Simulation summary

baddeleyite-type HfO2, substitutional Br on the O site (Br_O), on the O site with 3 Hf neighbours at a mean 2.08 Å, net spin 1 μB at charge 0 and 0 μB at charge -1
functional: HISS
remark: the host also self-traps holes; such values missed their lab check
vertical emission energy if radiative (hole capture at charge -1): 5.55 eV